In2TeSe4 in C2/m by r2SCAN+rVV10 → heat of formation -0.5 eV per atom
CrZn₃O₆ in P1̄, triclinic by r2SCAN+rVV10 → heat of formation -1.7 eV per atom
Cr₅B₆ in Cmmm, orthorhombic by DFT (r2SCAN) → heat of formation -0.4 eV per atom
CuCsSe₂ in P2₁/c, monoclinic by DFT (r2SCAN) → heat of formation -0.7 eV per atom
Co₂Mn₅ in R3̄m, rhombohedral by DFT (r2SCAN) → heat of formation -0.1 eV per atom
TbLi₃Te₃ in R3̄, rhombohedral by DFT (r2SCAN) → heat of formation -1.4 eV per atom
α-quartz BeF₂ in P3₁21, trigonal by r2SCAN0 → heat of formation -3.6 eV per atom; vs measured: formation enthalpy = -1026.8 kJ/mol (quartz type, 298 K)
ordered Ga₀.₅Al₀.₅Sb in R3m, rhombohedral by HSE06+D3 → heat of formation -0.2 eV per atom
Zr₄MgC₃ in P6₃/mmc, hexagonal, nonmagnetic calculation by DFT (r2SCAN) → heat of formation -0.8 eV per atom
GaMoNbC in P3̄m1, trigonal by DFT (r2SCAN) → heat of formation -0.4 eV per atom
Rh₂ScCa in P4/mmm, tetragonal by DFT (r2SCAN) → heat of formation -0.7 eV per atom
YEr₆S₈ in Fm3̄m, cubic by r2SCAN+rVV10 → heat of formation -2.4 eV per atom
Zr4InN2 in Cmcm by DFT (r2SCAN) → heat of formation -1.2 eV per atom
MnCo in R-3m by DFT (r2SCAN) → heat of formation 0.0 eV per atom
InAsS₄ in I4̄, tetragonal by r2SCAN+rVV10 → heat of formation -0.3 eV per atom
BiSr₄I₅ in C2/m, monoclinic by r2SCAN+rVV10 → heat of formation -1.8 eV per atom